Calculated properties

compound, system, theory, remark, result
a-InGaZnO4 cooled at a rate of 3 × 10¹² K/s, "In atom (bonded to 5 O; 3.90 Å from the defect) at an O vacancy holding one H (charge -1; as H on metal; the missing O was bonded to 2 In, 1 Ga and 1 Zn; nearest metals In at 1.3 Å, In at 2.1 Å, Ga at 2.3 Å, Zn at 2.7 Å and Ga at 3.4 Å)", r2SCAN, "such values missed their lab check, which had only other elements; a learned potential made the glass; metals trap two of the electrons, and in HSE06 such forms are almost never as stable as charge +1", C_Q(¹¹⁵In) -241 MHz; quadrupolar asymmetry parameter η_Q 0.80
amorphous In-Ga-Zn oxide (In:Ga:Zn = 4:2:3), "In atom (bonded to 5 O; 3.60 Å from the defect) at an O vacancy holding one H (charge -1; as H on metal; the missing O was bonded to 1 In, 1 Ga and 1 Zn; nearest metals Ga at 1.4 Å, In at 1.8 Å, Zn at 2.2 Å, In at 3.2 Å and Zn at 3.3 Å)", HSE06 on r2SCAN geometries, "such values missed their lab check, which had only other elements; a learned potential made the glass; it may ionize in a larger cell; metals trap two of the electrons, and in HSE06 such forms are almost never as stable as charge +1", C_Q(¹¹⁵In) 213 MHz
a-In-Zn-O (cation ratio In:Zn = 1:3), "In atom (bonded to 5 O at 2.11 to 2.27 Å), defect-free, melt-quenched sample 4", r2SCAN, "such values missed their lab check, which had only other elements; a learned potential made the glass", C_Q(¹¹⁵In) 247 MHz; quadrupolar asymmetry parameter η_Q 0.54
amorphous In-Ga-Zn oxide (In:Ga:Zn = 1:4:1), "In atom (bonded to 6 O at 2.09 to 2.29 Å), defect-free, quenched sample 2", r2SCAN, "such values missed their lab check, which had only other elements; a learned potential made the glass", C_Q(¹¹⁵In) -182 MHz; quadrupolar asymmetry parameter η_Q 0.73
amorphous phase of In-Ga-Zn-O with 5:1:3 cation stoichiometry, "In atom (bonded to 5 O at 2.05 to 2.32 Å), defect-free, melt-quenched sample 1", LAK on r2SCAN geometries, "such values missed their lab check, which had only other elements; a learned potential made the glass", C_Q(¹¹⁵In) 309 MHz
a-In-Zn-O (cation ratio In:Zn = 1:2), "In atom (bonded to 5 O at 2.09 to 2.23 Å), defect-free, melt-quenched sample 2", r2SCAN, "such values missed their lab check, which had only other elements; a learned potential made the glass", C_Q(¹¹⁵In) 194 MHz; quadrupolar asymmetry parameter η_Q 0.63
non-crystalline In2O3, "In atom (neighbours O at 2.08, 2.17, 2.24, 2.30 and 2.62 Å; H at 1.81 Å; nearest metal In at 3.21 Å; 1.81 Å from the defect) at an O vacancy holding one H (charge +1; as H on metal; the missing O was bonded to 4 In; nearest metals In at 2.0 Å, In at 2.5 Å, In at 2.6 Å, In at 3.0 Å and In at 3.7 Å)", r2SCAN, "such values missed their lab check, which had only other elements; a learned potential made the glass", C_Q(¹¹⁵In) 271 MHz; quadrupolar asymmetry parameter η_Q 0.67
amorphous phase of In-Ga-Zn-O with 2:2:1 cation stoichiometry, "In atom (bonded to 5 O; to 6 O without the defect; 3.06 Å from the defect) at interstitial H (charge +1; as a hydroxyl; nearest metals Ga at 2.4 Å, Ga at 2.4 Å, In at 2.9 Å, In at 3.1 Å and Ga at 3.1 Å)", r2SCAN, "such values missed their lab check, which had only other elements; a learned potential made the glass", C_Q(¹¹⁵In) 164 MHz; quadrupolar asymmetry parameter η_Q 0.57
amorphous In-Ga-Zn oxide (In:Ga:Zn = 3:1:1), "In atom (bonded to 5 O; 2.97 Å from the defect) at interstitial H (charge +1; as a hydroxyl; nearest metals Zn at 2.5 Å, In at 2.7 Å, Zn at 2.7 Å, In at 2.8 Å and Zn at 2.8 Å)", LAK on r2SCAN geometries, "such values missed their lab check, which had only other elements; a learned potential made the glass", C_Q(¹¹⁵In) 248 MHz
amorphous phase of In-Ga-Zn-O with 10:1:1 cation stoichiometry, "In atom (bonded to 6 O; to 5 O without the defect; 3.88 Å from the defect) at an O vacancy (charge 0; the missing O was bonded to 3 In; nearest metals In at 1.9 Å, In at 2.0 Å, In at 2.3 Å, In at 3.5 Å and In at 3.8 Å)", LAK on r2SCAN geometries, "such values missed their lab check, which had only other elements; a learned potential made the glass; it may ionize in a larger cell", C_Q(¹¹⁵In) -125 MHz
amorphous phase of In-Ga-Zn-O with 5:1:6 cation stoichiometry, "In atom (bonded to 5 O; 2.57 Å from the defect) at an O vacancy holding two H (charge +2; as one H on metal and a hydroxyl; the missing O was bonded to 3 In; nearest metals In at 2.0 Å, In at 2.3 Å, In at 2.6 Å, In at 2.9 Å and In at 3.3 Å)", LAK on r2SCAN geometries, "such values missed their lab check, which had only other elements; a learned potential made the glass", C_Q(¹¹⁵In) -197 MHz
a-In-Zn-O (cation ratio In:Zn = 1:1), "In atom (bonded to 6 O; 3.94 Å from the defect) at an O vacancy holding one H (charge +1; as H on metal; the missing O was bonded to 1 In and 3 Zn; nearest metals Zn at 1.7 Å, In at 2.2 Å, Zn at 2.4 Å, Zn at 2.5 Å and In at 3.3 Å)", r2SCAN, "such values missed their lab check, which had only other elements; a learned potential made the glass; the sign means little, as η is near 1", C_Q(¹¹⁵In) -118 MHz; quadrupolar asymmetry parameter η_Q 0.96
amorphous In-Ga-Zn oxide (In:Ga:Zn = 4:1:1), "In atom (bonded to 6 O at 2.05 to 2.27 Å), defect-free, quenched sample 2", r2SCAN, "such values missed their lab check, which had only other elements; a learned potential made the glass", C_Q(¹¹⁵In) -133 MHz; quadrupolar asymmetry parameter η_Q 0.41
amorphous phase of In-Ga-Zn-O with 1:2:1 cation stoichiometry, "In atom (bonded to 6 O at 2.11 to 2.41 Å), defect-free, melt-quenched sample 4", r2SCAN with semicore states, "such values missed their lab check, which had only other elements; a learned potential made the glass", C_Q(¹¹⁵In) 143 MHz
amorphous phase of In-Ga-Zn-O with 3:1:2 cation stoichiometry, "In atom (bonded to 5 O; 3.93 Å from the defect) at an O vacancy (charge +2; the missing O was bonded to 2 In, 1 Ga and 1 Zn; nearest metals In at 2.1 Å, In at 2.3 Å, Ga at 2.4 Å, Zn at 2.9 Å and Ga at 3.3 Å)", LAK on r2SCAN geometries, "such values missed their lab check, which had only other elements; a learned potential made the glass; includes a lasting rearrangement of the glass", C_Q(¹¹⁵In) -214 MHz
amorphous In-Ga oxide (In:Ga = 1:2), "In atom (bonded to 5 O and 1 H; to 6 O without the defect; 1.87 Å from the defect) at interstitial H (charge -1; as H on metal; nearest metals Ga at 1.8 Å, In at 1.9 Å, In at 2.7 Å, Ga at 2.9 Å and Ga at 3.4 Å)", LAK on r2SCAN geometries, "such values missed their lab check, which had only other elements; a learned potential made the glass; usually not the lowest form at this charge", C_Q(¹¹⁵In) -131 MHz
amorphous In-Ga-Zn oxide (In:Ga:Zn = 2:1:2), "In atom (with a share of the trapped electrons; neighbours O at 2.09, 2.15, 2.26 and 2.35 Å; nearest metal In at 2.81 Å; 2.55 Å from the defect) at interstitial H (charge -1; as a hydroxyl; nearest metals Zn at 2.3 Å, Zn at 2.4 Å, In at 2.5 Å, In at 2.7 Å and In at 3.3 Å)", LAK on r2SCAN geometries, "such values missed their lab check, which had only other elements; a learned potential made the glass; metals trap two of the electrons, and in HSE06 such forms are almost never as stable as charge +1; includes a lasting rearrangement of the glass; the sign means little, as η is near 1", C_Q(¹¹⁵In) 223 MHz; quadrupolar asymmetry parameter η_Q 0.82
amorphous phase of In-Ga-Zn-O with 2:1:1 cation stoichiometry, "In atom (with a share of the trapped electrons; neighbours O at 2.12, 2.20, 2.27, 2.31 and 2.48 Å; nearest metal In at 2.91 Å; 4.33 Å from the defect) at interstitial H (charge -1; as a hydroxyl; nearest metals Zn at 2.1 Å, Zn at 2.3 Å, Ga at 2.3 Å, In at 2.7 Å and In at 3.0 Å)", HSE06 on r2SCAN geometries, "such values missed their lab check, which had only other elements; a learned potential made the glass; it may ionize in a larger cell; metals trap two of the electrons, and in HSE06 such forms are almost never as stable as charge +1", C_Q(¹¹⁵In) -223 MHz; quadrupolar asymmetry parameter η_Q 0.28
amorphous phase of In-Ga-Zn-O with 1:3:2 cation stoichiometry, "In atom (bonded to 5 O at 2.09 to 2.23 Å), defect-free, melt-quenched sample 3", r2SCAN, "such values missed their lab check, which had only other elements; a learned potential made the glass", C_Q(¹¹⁵In) -118 MHz; quadrupolar asymmetry parameter η_Q 0.09
amorphous phase of In-Ga-Zn-O with 1:1:4 cation stoichiometry, "In atom (bonded to 6 O; 3.80 Å from the defect) at an O vacancy holding one H (charge -1; as H on metal; the missing O was bonded to 1 In and 2 Zn; nearest metals Zn at 1.9 Å, Zn at 1.9 Å, In at 2.5 Å, Zn at 3.0 Å and Ga at 3.1 Å)", HSE06 on r2SCAN geometries, "such values missed their lab check, which had only other elements; a learned potential made the glass; metals trap two of the electrons, and in HSE06 such forms are almost never as stable as charge +1; includes a lasting rearrangement of the glass; the sign means little, as η is near 1", C_Q(¹¹⁵In) 137 MHz
amorphous In-Zn oxide (In:Zn = 2:1), "In atom (neighbours O at 2.05, 2.15, 2.17 and 2.24 Å; H at 1.92 Å; nearest metal In at 3.11 Å; 1.92 Å from the defect) at an O vacancy holding one H (charge -1; as H on metal; the missing O was bonded to 3 In; nearest metals In at 2.0 Å, In at 2.0 Å, In at 2.2 Å, In at 3.3 Å and In at 3.8 Å)", r2SCAN, "such values missed their lab check, which had only other elements; a learned potential made the glass; the structure isn't a minimum in HSE06; it may ionize in a larger cell; metals trap two of the electrons, and in HSE06 such forms are almost never as stable as charge +1; includes a lasting rearrangement of the glass", C_Q(¹¹⁵In) -184 MHz; quadrupolar asymmetry parameter η_Q 0.80
amorphous In-Ga oxide (In:Ga = 3:1), "In atom (bonded to 6 O; 2.76 Å from the defect) at interstitial H (charge +1; as a hydroxyl; nearest metals In at 2.8 Å, Ga at 2.9 Å, In at 2.9 Å, In at 3.1 Å and In at 3.1 Å)", r2SCAN, "such values missed their lab check, which had only other elements; a learned potential made the glass; includes a lasting rearrangement of the glass", C_Q(¹¹⁵In) -175 MHz; quadrupolar asymmetry parameter η_Q 0.63